DFT results

Within PBEsol (partly with r2SCAN force constants) + T-matrix and Boltzmann transport, substitutional phosphorus on the zinc site in zinc-blende ZnTe (q = +1, defect density 1×10²⁰ cm⁻³, without phonon-carrier scattering) (remark: the same calculation in r2SCAN missed its lab check on dopants that give free carriers; the defect's scattering is probably a little low; from a small supercell, whose images affect the defect strongly) is found to have a mode-averaged phonon-defect scattering rate at 0.5 THz with only the interatomic force constants (IFCs) perturbed of 1.3 ns⁻¹, a mode-averaged phonon-defect scattering rate at 1 THz with only the interatomic force constants (IFCs) perturbed of 93 ns⁻¹, a mode-averaged phonon-defect scattering rate at 1.5 THz with only the interatomic force constants (IFCs) perturbed of 50 ns⁻¹ and a mode-averaged phonon-defect scattering rate at 2 THz with only the interatomic force constants (IFCs) perturbed of 34 ns⁻¹.
Within HSE06 hybrid DFT, substitutional aluminum on the silicon site adjacent to substitutional hafnium on the silicon site in α-quartz silica (#154) (charge 0, spin 1/2, about C1 symmetry, nucleus: Si with 4 O at 1.60 to 1.62 Å, 5.46 Å from the atom with the most spin) (remark: HSE06, which gave the structure, may spread the hole too far) is found to have a net spin within the atom's Voronoi cell of 0.000 electrons.
Within r2SCAN meta-GGA, an O atom (bonded to 1 In and 3 Zn at 1.92 to 2.16 Å) in amorphous InZnO_x (In/Zn = 1/1) (pristine structure from quench run 6) (remark: such values missed their lab check; a learned potential made the glass) is found to have a nuclear quadrupole coupling constant C_Q of ¹⁷O of -1.87 MHz and a ηQ of 0.52.
A C atom (bonded to 3 H and C; C-C 1.50 Å) of intact adsorbed Si(OEt)4 on fluorinated monoclinic HfO₂(1̄11) with a surface F density of 18.3 × 10¹⁴ cm⁻² (surface coverage 0.76 nm⁻²) was studied in HSE06 ΔSCF on r2SCAN+rVV10 geometries (remark: not checked against measurements; the surface is metastable, as it has a lower form; a bond of the surface opens), where its C 1s chemical shift with respect to C bonded to 3 H and C in tetraethoxysilane vapor equals 0.67 eV.
Within DD-r2SCAN, a magnesium substitutional adjacent to a nitrogen substitutional in cubic carbon (#227) (ground-state structure at each charge state q) is found to have a ΔV_rel (q = +1, EF = EV) of 9.8 Å^3, a charge-state +1 relaxation volume, Fermi level pinned to the conduction band edge of 10.7 Å^3, a slope of defect formation energy vs. (001) biaxial tensile strain, charge state +1, Fermi level at VBM of -514 meV/%, a strain sensitivity of the defect formation energy under [110] uniaxial tensile stress, signed minimum over orientations (q = +1, Fermi level at VBM) of -286 meV/% and a formation energy change per unit tensile strain under [110] uniaxial stress, highest value over orientations, q = +1, EF at the valence band maximum of -223 meV/%.
an adsorbed Zn monomer on Ge(100)-(2×1) with one H at each end of every surface dimer was studied in transition-state theory on PBEsol with r2SCAN+rVV10's prefactor (remark: the same calculation in r2SCAN+rVV10 missed its lab check on barriers), where its Γ_hop per path in the second easiest direction at 25 °C equals 1.8e+08 s⁻¹, its Γ_hop per path in the second easiest direction at 100 °C equals 1.4e+09 s⁻¹, its Γ_hop per path in the second easiest direction at 250 °C equals 1.4e+10 s⁻¹ and its Γ_hop per path in the second easiest direction at 400 °C equals 5.2e+10 s⁻¹.
Within r2SCAN meta-GGA, an In atom (bonded to 5 O and 1 H; to 6 O without the defect; 1.93 Å from the defect) at interstitial H (charge -1; as H on metal; nearest metals Ga at 1.7 Å, In at 1.9 Å, Ga at 3.0 Å, Ga at 3.3 Å and In at 3.3 Å) in amorphous InGaO_x (In/Ga = 1/2) (remark: not checked against measurements; a learned potential made the glass; usually not the lowest form at this charge; without the cell's charged background, about 0.2 eV higher per unit of positive charge; with the core hole its sign may differ) is found to have an initial-state contribution to the In 1s binding energy shift from the average over In atoms in the defect-free film of 0.48 eV and a defect-induced initial-state shift in the In 1s binding energy of the same atom of 0.29 eV.
Within r2SCAN+rVV10, Zn-doped tetragonal (P42/nmc) ZrO₂ with Zn on 3.12% of cation sites and compensating vacancies on 1.56% of O sites (Zr₃₁ZnO₆₃ SQS supercell, one configuration, matched to the polar phase's (001) plane at -2% biaxial strain, own lowest-energy orientation) (remark: this method missed its lab check) is found to have an energy relative to the polar orthorhombic Pca2_1 film of 4.9 meV per formula unit.
Within HSE06 hybrid DFT, an interstitial chromium atom in rock-salt lead selenide (#225) (remark: a lower state may be missing; a charge may not be stable; this method missed its lab check on levels) is found to have a ZPL energy for electron capture by the +2 charge state of 0.51 eV, a relaxation energy E_rel (electron capture, initial charge +2) of 0.29 eV, a mean phonon energy of the q → q − 1 electron-capture transition with q = +2 of 16 meV, a Huang–Rhys factor (lower bound) for electron capture in the +2 charge state of 18.2 and a classical ΔEb for nonradiative electron capture at charge +2 of 0.04 eV.
Within HSE06-D3(BJ)//r2SCAN+rVV10, the etch step (*N)3Si(NH2) + HF(g) + H2O(g) → (*N)3SiF + H2O(g) + NH3(g) (HF replacing NH2, with H2O as the proton's relay) on (101̄0) surface of β-Si₃N₄ terminated by NH₂ (4.5 nm⁻²) and NH (4.5 nm⁻²) (1.32 nm² supercell) (remark: not checked against measurements) is found to have a relative energy of the separated products (separated reactants = 0) of -0.85 eV, an energy of reaction for the most favourable site examined, with reactants and products at infinite separation of -1.01 eV and a reaction energy from separated reactants to adsorbed products of -1.90 eV.
Ta at the coincidence interface of Ir(111) with cubic (3C) SiC(111) terminated by Si (A = 0.77 nm² per solute, coincidence lattice of 4:3 surface meshes, azimuthal rotation 30°, SiC strained by 1.9% and 1.9%) was studied in r2SCAN meta-GGA (remark: this method missed its lab check; an idealized interface, with no sites tried inside the SiC; the conductor would break within itself first), where its effect of solute on work of separation, per solute atom, Rice-Wang (positive = cohesion-enhancing, negative = embrittling), Ir-side fracture surface carrying the solute equals -0.29 eV and its ΔW_sep per unit area, solute staying with the Ir slab on separation equals -0.06 J/m^2.
Within r2SCAN+rVV10, the reaction SiMe3* → SiMe2* + Me* (further dissociation; following SiMe3(NMe2) → SiMe3* + NMe2*; the grafted Si is bonded to one Rh of the surface) on clean rhodium (111) surface (surface cell area 0.99 nm²) (remark: r2SCAN+rVV10's magnetism here may be an artefact) is found to have a TS bond length of the Si–C bond that is cleaved of 2.06 Å and a lower limit of the transition-state imaginary frequency of 121 cm⁻¹.